Calculations on (cyclopentadienyl)tris(dimethylamido)hafnium adsorbed on a full inhibitor layer of 1,2,4-triazole (bound by triazole → C2H3N3*; 3.8 per nm²) on bare (0001) face of ruthenium (1.57 nm² periodic slab model) with transition-state theory on optB88-vdW//r²SCAN+rVV10 (remark: not checked against measurements; with estimated vibrations) yield a Arrhenius activation energy of molecular desorption (250 °C) of 0.98 eV, a log10 of the rate constant of molecular desorption in s⁻¹ (150 °C) of 7.4, a log10 of the rate constant of molecular desorption in s⁻¹ (250 °C) of 9.7 and a log10 of the rate constant of molecular desorption in s⁻¹ (350 °C) of 11.2.
Calculations on Sn substituting for Si next to As substituting for Si (Sn_Si–As_Si) in quartz (SiO2) [#154] (net charge +1 e) with r2SCAN meta-GGA yield a Bader charge of Si (one atom 4.2 Å from the defect's centre) of 3.22 e, a Bader charge of Si (one atom 4.6 Å from the defect's centre) of 3.23 e and a Bader charge of O (one atom 5.0 Å from the defect's centre) of -1.62 e.
Calculations on an O atom (bonded to 1 In, 1 Ga and 2 Zn at 1.83 to 2.47 Å) in amorphous 1:3:6 indium-gallium-zinc oxide (non-defective cell, melt-quench realization 1) with LAK on r²SCAN geometries (remark: such values missed their lab check; a learned potential made the glass) yield a quadrupole coupling C_Q of ¹⁷O of 2.68 MHz.
Calculations on wurtzite-type ZnO with calcium substituted on 41.7% of the cation sites (σ = 0, single SQS configuration, Zn28Ca20O48) with r2SCAN meta-GGA (remark: not checked against measurements) yield a static permittivity perpendicular to c (at fixed strain) of 8.57 and a static permittivity along c (at fixed strain) of 12.17.
Calculations on the gas-phase dissociative electron attachment e⁻ + HfMeCl → HfMe + Cl⁻ with CCSD(T)//ωB97X-D3(BJ) (remark: not checked against measurements; spin-contaminated) yield a thermochemical threshold energy at 0 K of 1.61 eV.
Calculations on the ligand transfer F* + AlCl(CH3)2 → Cl* + AlF(CH3)2, which hands Cl to a top Zr atom (originally bonded to 5 F and 3 O) on ZrO2(-111) (monoclinic, fluorinated surface, 18.0 F/nm²) (in-plane supercell area: 1.33 nm2) with ωB97M-V//r²SCAN+rVV10 (remark: not checked against measurements; the starting site has a lower form; the surface is metastable, as it has a lower form) yield an adsorption energy before reaction (negative if bound) of -1.49 eV, a reaction energy (from the separated reactants to the adsorbed products, before desorption) of -1.45 eV and a reaction energy (from the separated reactants to the separated products, in the surface's lowest form found) of 0.18 eV.
Calculations on the reaction MoH2(EtCp)2* → MoH2(EtCp)* + (EtCp)* on Mo(110) with rev-vdW-DF2 (remark: it probably has a faster way to split) yield a Mo-C distance in the transition state (breaking bond) of 2.95 Å, a magnitude of the transition state's imaginary frequency (rigid slab) of 87 cm-1, a net Bader charge on the adsorbate in the transition state of -1.59 e and a zero-point correction to the forward barrier of 0.00 eV.
Calculations on CH2C adsorbed on W(110) with RPBE//rev-vdW-DF2 (remark: the same calculation in rev-vdW-DF2 missed its lab check) yield a formation energy (against CH4(g) and H2(g)) of 1.80 eV.